DFT results

Task: estimate the r2SCAN result for SiGe3O8 (C2) (+1% uniaxial strain along [010]).
Answer: longest O–neighbour distance in the first coordination sphere 1.750 Å and average lateral strain -0.195 %